Simulation summary

## thallium chloride (TlCl) (Fm-3m, cubic), S(Cl), 1 in 16
PBE results
remark: doubtful
net spin magnetization integrated over the cell: 0.248 Bohr magnetons
maximum spin magnetic moment on a single atom: 0.086 Bohr magnetons

## Ba3ZrSnO7 (barium zirconium tin oxide) (I4mm, tetragonal), neutral V(Ba) (site 1 of 3), 24-atom cell
PBEsol results
net spin magnetization integrated over the cell: 2 Bohr magnetons
maximum spin magnetic moment on a single atom: 0.282 Bohr magnetons

## Mo2SSeTe2 (P3m1, trigonal), Fe(Mo) (next to 3 S and 3 Te), 1 in 8
PBE0 results
net spin magnetization integrated over the cell: 2 Bohr magnetons
maximum spin magnetic moment on a single atom: 3.181 Bohr magnetons

## titanium orthosilicate (TiSiO4) (I-4, tetragonal), neutral Li(i), 24-atom cell
PBE results
net spin magnetization integrated over the cell: 1 Bohr magnetons
maximum spin magnetic moment on a single atom: 0.471 Bohr magnetons

## C5GeSi6 (P31m, trigonal), neutral H(i), 36-atom cell
PBEsol results
remark: doubtful: the moment doesn't fit the electron count, so bands are partly filled on this k-mesh
net spin magnetization integrated over the cell: 0.786 Bohr magnetons
maximum spin magnetic moment on a single atom: 0.099 Bohr magnetons

## chalcopyrite BeGeP2, B(Be), 1 in 8
PBEsol results
remark: doubtful
net spin magnetization integrated over the cell: 0.466 Bohr magnetons
maximum spin magnetic moment on a single atom: 0.021 Bohr magnetons

## carbon (C) (Fd-3m, cubic), F(C), 1 in 32
RPBE results
net spin magnetization integrated over the cell: 1 Bohr magnetons
maximum spin magnetic moment on a single atom: 0.200 Bohr magnetons

## magnesium telluride (MgTe) (F-43m, cubic), Sb(Mg), 12.5% Sb
PBE+D3 results
remark: doubtful
net spin magnetization integrated over the cell: 0.432 Bohr magnetons
maximum spin magnetic moment on a single atom: 0.136 Bohr magnetons